{"compound": "dissociative electron ionisation of an isolated RuFCl molecule into RuF⁺, atomic chlorine and 2 outgoing electrons", "method": "ωB97M-V//ωB97X-D3(BJ)", "remark": "not checked against measurements", "thermochemical threshold at 0 K [eV]": 12.43}
{"compound": "indium interstitial in hydrogenated SiCN glass, 39 at.% hydrogen", "system": "Fermi level at mid-gap", "method": "r2SCAN+rVV10 on r2SCAN geometries", "remark": "not checked against measurements; the glass is a bond-switching model", "equilibrium charge state [e]": 1}
{"compound": "wz-GaN with a cation-site Sc concentration of 25%", "system": "(0001) film at +1% biaxial strain, one quasi-random Ga36Sc12N48 cell", "method": "DFT-LDA", "remark": "the same calculation in HSE06 missed its lab check", "calculated band gap E_g (counting any defect levels) [eV]": 2.4}
{"compound": "beta-Si3N4", "system": "antimony-for-silicon substitution (Sb(Si)), net spin 1 μB at charge 0 and 0 μB at charge -1, in a metastable form at charge -1", "method": "r2SCAN meta-GGA", "remark": "one charge is never the lowest (negative U); such values missed their lab check", "PL FWHM (0 K, electron capture, initial charge 0) [eV]": 0.52, "emission bandwidth at 0 K for hole capture by a center of charge -1 [eV]": 0.55}
{"compound": "aqueous cleavage of the Si-O bond of SiH-O at a corner of the cage Si4O6, whose other corners bear H (a cluster model of hydrogen silsesquioxane) by H3PO4", "system": "3 further explicit waters, etchant at 1 mol/L, associative path", "method": "ωB97M-V/SMD//B3LYP-D4", "remark": "this method missed its lab check", "gas-phase electronic energy component of the Gibbs free energy of activation at 25 °C [kJ/mol]": -75.6, "implicit solvation term in ΔG‡ (25 °C) [kJ/mol]": 61.0, "zero-point correction to the Gibbs free energy barrier at 25 °C [kJ/mol]": -0.3, "thermal enthalpy contribution to the Gibbs free energy of activation at 25 °C [kJ/mol]": -1.7, "activation entropy term −TΔS‡ at 25 °C [kJ/mol]": 61.1}
{"compound": "HfO2(-111) (monoclinic, fluorinated surface, 18.3 F/nm²)", "system": "ligand transfer F* + AlH(CH3)2 → H* + AlF(CH3)2, which hands H to a top Hf atom (originally bonded to 5 F and 3 O), 1.31 nm² cell", "method": "rev-vdW-DF2//r2SCAN+rVV10", "remark": "r2SCAN+rVV10 missed its lab check on barriers; a lower path may exist; other bonds change too; the starting site has a lower form; the surface is metastable, as it has a lower form", "activation energy from the adsorbed state [eV]": 1.03, "saddle-point energy relative to the separated reactants [eV]": -0.47, "reverse activation barrier relative to the adsorbed products [eV]": 1.73, "overall activation barrier including product desorption (maximum energy increase from any state to a subsequent one) [eV]": 2.06}
{"compound": "bare Cu(111) slab", "system": "reaction HfCp(NMe2)3 → Hf(C5H5)(NMe2)2* + NMe2* (HfCp(NMe2)3 = (cyclopentadienyl)tris(dimethylamido)hafnium) at a full inhibitor layer of CF3COOH (bound by CF3COOH → C2O2F3* + ½ H2; 6.1 per nm²), 1.48 nm² cell, gas at 10 Pa", "method": "transition-state theory on optB88-vdW//r2SCAN+rVV10", "remark": "not checked against measurements; a lower path may exist; from a constrained structure, not a true saddle; the adsorbed precursor is ionized, so this holds only at about one per cell; the final products' energy is unknown; the inhibitors move aside, over an unknown barrier; with estimated vibrations", "log10(r_net / s⁻¹) per site at 150 °C, competing reactions neglected": -63.0, "log10(r_net / s⁻¹) per site at 250 °C, competing reactions neglected": -51.8, "log10(r_net / s⁻¹) per site at 350 °C, competing reactions neglected": -44.4}
{"compound": "Me-amd* + SiI2* formation from SiI2N(C(CH3)(NCH3))(CH3)* on (111)-oriented, Si-terminated CoSi2", "system": "Me-amd: N,N'-dimethylacetamidinate", "method": "harmonic transition-state theory on rev-vdW-DF2", "remark": "this method missed its lab check on barriers", "log10 of the forward rate coefficient in s⁻¹ at 200 °C": 5.6, "log10 of the forward rate coefficient in s⁻¹ at 300 °C": 6.8, "log10 of the forward rate coefficient in s⁻¹ at 400 °C": 7.6, "log10 of the reverse reaction rate per site in s⁻¹ at unit coverages and 300 °C": 8.0}
{"compound": "Hf(MeCp)2Me(OMe) adsorbed on amorphous SiO2 with 2.1 OSiMe3 and 2.1 OH per nm²", "system": "coverage 0.69 per nm², intact", "method": "HSE06-D3//r2SCAN+rVV10", "remark": "not checked against measurements; one small patch, and a learned potential made the glass; the surface is metastable, as it has a lower form", "adsorbate binding energy E_b (more negative = stronger binding) [eV]": -1.17}
{"compound": "the gas-phase dissociative ionization e⁻ + CoI(CO)2 → CoI(CO)⁺ + CO + 2 e⁻", "method": "ωB97M-V//ωB97X-D3(BJ)", "remark": "not checked against measurements; a ground state's spin is unsure", "thermochemical threshold at 0 K [eV]": 9.32}
{"compound": "electron-impact dissociative attachment of WO2F2 gas forming WO2F and F⁻", "method": "B2GP-PLYP-D3(BJ)//ωB97X-D3(BJ)", "remark": "not checked against measurements", "thermochemical threshold at 0 K [eV]": 2.75}
{"compound": "non-defect O atom near the interface of a-InGaZnO4 with an a-HfO2 overlayer", "system": "3.1 Å into the amorphous HfO2 from interface 1, total charge +1, reaction: O-H → H on another O, sought towards the channel's middle", "method": "r2SCAN meta-GGA", "remark": "one path at one site in one model; not checked against measurements", "E_a,fwd [eV]": 0.17, "reverse activation energy [eV]": 0.60, "reaction energy [eV]": -0.43}